First-principles data

HSE06@PBE gives a (100) slab of AlAs₃Ga₂ (Imm2, orthorhombic) (8.1 Å thick) a CBM depth below vacuum of 3.8 eV.